Within r²SCAN on HSE06 geometries, the oxygen self-interstitial complexed with a tin atom occupying a hafnium lattice site in baddeleyite-type hafnium oxide (charge -1, spin 1/2, about C1 symmetry, nucleus: O with 3 Hf at 2.04 to 2.10 Å, 4.45 Å from the atom with the most spin) (remark: this charge is never the stable one) is found to have an e²qQ/h for ¹⁷O of -0.67 MHz and a net unpaired spin inside the atomic Voronoi polyhedron of 0.021 electrons.